gaseous IrOBr3, name: tribromooxoiridium; ωB97M-V//ωB97X-D3(BJ); Br 4p share of the extra electron's orbital in the relaxed anion 27 %; O 2p share of the extra electron's orbital in the relaxed anion 23 %; root-mean-square radius of the extra electron's orbital in the relaxed anion 1.8 Å